Calculated properties

* Zn₆Cd₄Se₃STe₆ [Cm, no. 8]: HSE (remark: doubtful: it includes the strain energy of another functional's geometry) energy of mixing from Cd2Zn3S2Te3 and Cd2Zn3Se2Te3 in the R3m structure 5.168 meV/atom